Simulation summary

At the LDA level, tetragonal Fe<sub>2</sub>CoPdNi<sub>4</sub> [P4/mmm] shows a wavenumber of the lowest-lying optical phonon at the Brillouin zone centre (negative if imaginary) of 143.8 cm^-1. According to SevenNet-l3i5 (machine-learned potential), cubic Cr<sub>6</sub>InP [Pm-3] has a wavenumber of the lowest-lying optical phonon at the Brillouin zone centre (negative if imaginary) of 166.6 cm^-1. At the HSE06 level, rhombohedral Pd<sub>2</sub>CuSn<sub>4</sub> [R-3m] shows a wavenumber of the lowest-lying optical phonon at the Brillouin zone centre (negative if imaginary) of 51.41 cm^-1. At the PET-OMat-S (machine-learned potential) level, orthorhombic Ti<sub>3</sub>Co<sub>3</sub>IrAl [C222<sub>1</sub>] shows a wavenumber of the lowest-lying optical phonon at the Brillouin zone centre (negative if imaginary) of 120.5 cm^-1. According to PBEsol, trigonal CuAuAgSn<sub>2</sub> [P3m1] has a wavenumber of the lowest-lying optical phonon at the Brillouin zone centre (negative if imaginary) of 42.75 cm^-1. According to MACE-MPA-0 (machine-learned potential), tetragonal CaTiO3 [I4/mcm] (+1.5% uniaxial strain along [110], other dimensions held) has a wavenumber of the lowest-lying optical phonon at the Brillouin zone centre (negative if imaginary) of -157.4 cm^-1. At the r²SCAN level, orthorhombic Pb<sub>2</sub>Zn<sub>3</sub>S<sub>2</sub>Se<sub>3</sub> [Imm2] shows a wavenumber of the lowest-lying optical phonon at the Brillouin zone centre (negative if imaginary) of -42.11 cm^-1. According to EAM (force field), WMo2Ni [P4/mmm] has a wavenumber of the lowest-lying optical phonon at the Brillouin zone centre (negative if imaginary) of 118.5 cm^-1. At the PBEsol level, tetragonal Sr<sub>2</sub>PtCd<sub>3</sub>Ga<sub>4</sub> [P-4m2] shows a wavenumber of the lowest-lying optical phonon at the Brillouin zone centre (negative if imaginary) of 17.39 cm^-1. According to BLYP, rhombohedral ZnInPTe [R3m] has a wavenumber of the lowest-lying optical phonon at the Brillouin zone centre (negative if imaginary) of 50.03 cm^-1. At the PET-OMat-S (machine-learned potential) level, tetragonal Au<sub>8</sub>In [I4/mmm] shows a wavenumber of the lowest-lying optical phonon at the Brillouin zone centre (negative if imaginary) of 44.96 cm^-1. At the PBEsol level, Au2Pb [Fd-3m] (-1.5% biaxial strain in the (001) plane) shows a wavenumber of the lowest-lying optical phonon at the Brillouin zone centre (negative if imaginary) of -28.96 cm^-1.